Simulation summary

rev-vdW-DF2 run on O3 on clean NiAl(110), coverage 1.08 per nm², reacted: split into 3 × O (on Al and Ni), 2 O-O bonds opened (remark: the same calculation in r2SCAN+rVV10 missed its lab check; other products may be lower) finished: reactive adsorption energy from the gas (negative if exothermic) = -11.26 eV
RPBE-D3//r²SCAN+rVV10 run on N,N'-diisopropyl-N'',N''-dimethylguanidine adsorbed on α-cristobalite SiO2(101) with 4.9 single silanols per nm², coverage 0.61 per nm², reacted: C9H22N3 (with H from the surface, unbound) (remark: the same calculation in r2SCAN+rVV10 missed its lab check; other products may be lower) finished: reactive adsorption energy from the gas (negative if exothermic) = -1.43 eV
vdW-DF2 run on trimethyl(pyrrolidino)silane adsorbed on bare RuO2(110), coverage 0.85 per nm², reacted: its Si on 1 O, rearranged, and in the adsorbate 1 Si-C bond opened and 1 C-N bond formed (remark: the same calculation in r2SCAN+rVV10 missed its lab check; other products may be lower) finished: reactive adsorption energy from the gas (negative if exothermic) = -2.49 eV
r²SCAN+rVV10 run on CF2(ads) on bare monoclinic-phase HfO2(-111), coverage 0.76 per nm², reacted: split into CF (on Hf and O) and F (on Hf), 1 C-F bond opened (remark: not checked against measurements; other products may be lower) finished: reactive adsorption energy from the gas (negative if exothermic) = -3.41 eV
HSE06-D3//r²SCAN+rVV10 run on CF2 adsorbed at a hydroxylated β-Ga2O3(010) surface with 5.8 singly coordinated and 5.8 bridging OH per nm², coverage 0.73 per nm², reacted: CHOF2 (with OH from the surface, on Ga) (remark: not checked against measurements; other products may be lower) finished: reactive adsorption energy from the gas (negative if exothermic) = -1.95 eV
rev-vdW-DF2 run on EtSH adsorbed on bare Mo(110), coverage 0.89 per nm², reacted: split into C2H5S (on Mo) and H (on Mo), 1 S-H bond opened (remark: the same calculation in r2SCAN+rVV10 missed its lab check; other products may be lower) finished: reactive adsorption energy from the gas (negative if exothermic) = -3.35 eV
HSE06-D3//r²SCAN+rVV10 run on acetylacetone (enol) adsorbed on bare rutile TiO2(110), coverage 0.87 per nm², reacted: split into C5H7O2 (on Ti) and H (on O), 1 O-H bond opened (remark: depends on the slab's thickness; other products may be lower) finished: reactive adsorption energy from the gas (negative if exothermic) = -2.35 eV
r²SCAN+rVV10 run on HBr adsorbed on the hydroxylated monoclinic ZrO2 (-111) surface (4.5 bridging OH/nm²), coverage 0.75 per nm², reacted: split into Br (on Zr) and H (on O), 1 Br-H bond opened (remark: not checked against measurements; other products may be lower) finished: reactive adsorption energy from the gas (negative if exothermic) = -1.92 eV
HSE06-D3//r²SCAN+rVV10 run on NiCp2 adsorbed on Si(100)-(2×1), with one OH and one H on each dimer, and every OH on the same side of the row, coverage 0.85 per nm², reacted: 2 of its C on 1 Si, inserted into a surface bond, and in the adsorbate 2 Ni-C bonds opened, and in the surface 1 Si-Si bond opened (remark: not checked against measurements; other products may be lower) finished: reactive adsorption energy from the gas (negative if exothermic) = -0.59 eV
vdW-DF2 run on SiH2I2(ads) on clean Cu(111), coverage 1.14 per nm², reacted: split into SiH2I (on Cu) and I (on Cu), 1 I-Si bond opened (remark: the same calculation in r2SCAN+rVV10 missed its lab check; other products may be lower) finished: reactive adsorption energy from the gas (negative if exothermic) = -1.06 eV
r²SCAN+rVV10 run on HexSH adsorbed on bare β-Mo2N(001), coverage 0.69 per nm², reacted: split into C6H13S (on Mo) and H (on Mo), 1 S-H bond opened (remark: this method missed its lab check; the surface is metastable, as it has a lower form; other products may be lower) finished: reactive adsorption energy from the gas (negative if exothermic) = -3.38 eV
r²SCAN+rVV10 run on SiCl4 on clean tetragonal SrTiO3(001) with an outermost TiO2 layer, coverage 0.83 per nm², reacted: split into SiCl2 (on O and Ti) and 2 × Cl (on Ti), 2 Si-Cl bonds opened (remark: not checked against measurements; the real surface's reconstruction is left out; other products may be lower) finished: reactive adsorption energy from the gas (negative if exothermic) = -3.35 eV